First-principles data

bare TiN(100), reaction Mo(CO)6 → Mo(CO)5* + CO* at a full inhibitor layer of 1-hexyne (bound by BuCCH → C6H9* + ½ H2; 5.6 per nm²), 1.78 nm² cell; rev-vdW-DF2//r2SCAN+rVV10 (remark: not checked against measurements; from a constrained structure, not a true saddle; its electronic state is in doubt; the inhibitors move aside, over an unknown barrier); barrier height measured from the adsorbed state: 4.29 eV
amorphous HfO$_2$ slab terminated by 6.7 F per nm², reaction Mo(CO)6 → Mo(CO)5* + CO, A = 1.19 nm² per cell; ωB97M-V//r2SCAN+rVV10 (remark: r2SCAN+rVV10 missed its lab check on barriers; includes a rearrangement of the surface; one patch of a glass that a learned potential made; the slab has a lower form); barrier height measured from the adsorbed state: 1.48 eV